First-principles data

r2SCAN+rVV10 gives the etch step *IrCl3 + *Cl → IrCl4(g) (the Ir is an adatom, and takes Cl from the terrace) on (111) surface of iridium carrying 1.0 Cl per nm² on the terrace (1.02 nm² cell) (remark: not checked against measurements; the open-shell product is less sure) an effective activation energy E_a,eff (largest uphill climb from any state to a later one, desorption included) of 5.18 eV. B2GP-PLYP-D3(BJ)//ωB97X-D3(BJ) gives gaseous pyridine a vertical ionization energy of 9.69 eV and an adiabatic ionization potential of 9.13 eV.